Computed values

Compound	Space group	Functional	Result
Fe₂VO₃F₃	P1, No. 1	r²SCAN+U	net spin moment 0.00 μB/atom
La₄N₃F₃	Pmma, No. 51	hybrid DFT (HSE06)	calculated smallest direct band-gap energy E_g,dir 1.02 eV
MnCl₂	Pnnm, No. 58	hybrid DFT (HSE06)	net spin moment 0.00 μB/atom
CaZnSe₂	I4̄2d, No. 122	HSEsol	net spin moment 0.00 μB/atom